Ba₅CuC₂O₂ [Pm] by r²SCAN => atomic volume 29 Å^3/atom
CuMgMnPtSe₄ [R3m] by r²SCAN+rVV10 => heat of formation -0.7 eV atom⁻¹
CrSnF₇ [P-1] by r²SCAN+U+rVV10 (remark: the magnetic order is undecided) => largest atomic magnetic moment 2.39 μ_B, net magnetization 0.33 T, energetic preference for ferromagnetism over the lowest-lying alternative ordering 0.0 meV per magnetic atom
LiScGaZr₂N₅ [P3m1] by HSE06 => computed minimum direct band gap 2.55 eV, computed E_g^SOC 1.86 eV